Simulation summary

an extra Ir atom in amorphous GeO2, charge -1, mean over cells' lowest sites by DFT-r2SCAN (remark: a learned potential made the glass) => net atomic charge of Ir from Bader analysis 0.33 e, total magnetic moment 0.0 Bohr magnetons
HfO₄Zr (Pc), La incorporated on the Zr sublattice adjacent to Y incorporated on the Hf sublattice, polar orthorhombic phase, Hf and Zr in alternate (001) planes, charge -1, spin 1/2, about C1 symmetry, nucleus: La with 8 O at 2.27 to 2.84 Å, part of the defect, 2.33 Å from the atom with the most spin by r²SCAN on HSE06 geometries (remark: this charge is never the stable one; the isotropic part lacks core polarization) => isotropic part of the ¹³⁹La hyperfine tensor 113 MHz, lanthanum-139 axial hyperfine parameter b (with A∥ = a + 2b) 52.9 MHz
bromine adatom on Si-terminated MoSi₂(112) (tetragonal) bearing 6.5 preadsorbed bromine atoms per square nanometre, 1.24 nm² cell by RPBE//rev-vdW-DF2 (remark: the same calculation in rev-vdW-DF2 missed its lab check on clean surfaces; the surface itself rearranges; the layer has a lower arrangement that the search missed) => adsorption energy, with more negative values meaning stronger binding -1.87 eV, E_ads − E_ads(clean surface), positive if weaker 1.02 eV
reaction Si2H6* → 2 SiH3* on Ni-terminated δ-Ni2Si(100) (axes b < a < c) precovered with 2.9 CH2CHCH2 per nm², 1.05 nm² cell by harmonic transition-state theory on RPBE//rev-vdW-DF2 (remark: the layer rearranges into a higher form than its reference, and a lower one may exist; only an estimate, as no saddle converged) => log10 of the reverse rate constant in s⁻¹ at 300 °C, per site at unit coverages 4.0, log10 γ (reaction probability per gas-phase collision with the surface, no blocking by the layer, 300 °C) -6.9
interstitial O near the interface of HfO2 on Si(001), 0.6 Å into the Si from interface 2, the lower (001) face of Si against HfO2, bonded to 2 Si at charge +2, bonded to 2 Si at charge 0 by DFT-HSE06 (remark: one site in one model; one charge is only metastable; this method missed its lab check) => thermodynamic charge-state transition energy (+1/0) from the top of the silicon valence band -0.32 eV, distance of the (+1/0) trap level below E_C of Si 1.45 eV, trap energy E_T − E_V for the +1/0 transition, with respect to the a-HfO₂ valence band 2.54 eV, E_CBM(a-HfO₂) − ε(+1/0) 3.02 eV
HCl-induced splitting of Hf(OH)F₂-OHf(OH)₃ (HfO₂ model cluster) at its Hf–O bond under aqueous conditions, 3 further explicit waters, etchant at 1 mol/L, its parts already together, a path on which the metal first binds the new group by ωB97M-V/SMD//B3LYP-D4 (remark: this method missed its lab check; the metal has fewer neighbors than in many solids, so may react far more easily than its film; the metal may hold too few waters; ωB97M-V's barriers on metals are below measured ones; forms with a further bridge, which can be much lower, were left out) => gas-phase electronic component of the free-energy barrier at 25 °C 63.7 kJ/mol, implicit solvation term in ΔG‡ (25 °C) 5.9 kJ/mol, contribution of the zero-point energy change to the free energy of activation at 25 °C -2.7 kJ/mol, finite-temperature enthalpy correction to the Gibbs free energy barrier (without ZPVE) at 25 °C -1.1 kJ/mol, contribution of the entropy of activation to ΔG‡ at 25 °C (−TΔS‡) 2.0 kJ/mol
Zn_i in amorphous Si₂N₂O, charge 0, mean over cells by DD-PBE0 on r²SCAN geometries (remark: not checked against measurements; a learned potential made the glass; the guest binds to a flaw of the glass in some cells; the glass settles at the lowest site, which raises the barrier) => E_m (10 Å, from lowest-energy site) 3.06 eV
cubic NW (Pm3̄m), Ir dissolved, rich limits set by the pure elements or spontaneous vacancies, ignoring other compounds by RPBE on r²SCAN geometries (remark: not checked against measurements) => Q_int (equilibrium, W-rich, from the most stable site) 5.82 eV, Q_int (equilibrium, N-rich, from the most stable site) 6.30 eV